Calculated properties

formula; space group; case; functional; remark; result
β-Si3N4; P6_3/m; Os_Si, net magnetization 1 μB (q = -1), 0 μB (q = -2), metastable geometry for q = -2; DD-r2SCAN; "one charge is never the lowest (negative U); a lower electronic state was found; such values missed their lab check"; "spectral width of the emission at T = 0 K (e⁻ capture, initial q = -1) 0.48 eV; PL band width W(0 K) for hole capture by the -2 state 0.50 eV"
monoclinic HfO2; P21/c; Rh on Hf's site, net spin 0 μB at charge -1 and 1 μB at charge -2; HSE; "the host also self-traps holes; such values missed their lab check"; PL band width W(0 K) for hole capture by the -2 state 0.57 eV
4H-SiC; P6_3mc; F_C, quasi-cubic (k) C site, total magnetic moment 0 μB for q = +3 and 1 μB for q = +2, metastable configuration for q = +3; HSE; "one charge is never the lowest (negative U); such values missed their lab check"; "spectral width of the emission at T = 0 K (e⁻ capture, initial q = +3) 0.27 eV; PL band width W(0 K) for hole capture by the +2 state 0.39 eV"
Si-I; -; Ca_i, M_tot = 0 μ_B at q = +2, M_tot = 1 μ_B at q = +1; HSE; such values missed their lab check; "spectral width of the emission at T = 0 K (e⁻ capture, initial q = +2) 0.05 eV; PL band width W(0 K) for hole capture by the +1 state 0.07 eV"
quartz (SiO2); P3_221; As_Si, M_tot = 1 μ_B at q = 0, M_tot = 0 μ_B at q = -1; DD-r2SCAN; "one charge is never the lowest (negative U); such values missed their lab check"; "spectral width of the emission at T = 0 K (e⁻ capture, initial q = 0) 0.76 eV; PL band width W(0 K) for hole capture by the -1 state 0.67 eV"
wurtzite GaN; P63mc; Mn on Ga's site, net spin 2 μB at charge +2 and 3 μB at charge +1; r²SCAN; such values missed their lab check; spectral width of the emission at T = 0 K (e⁻ capture, initial q = +2) 0.47 eV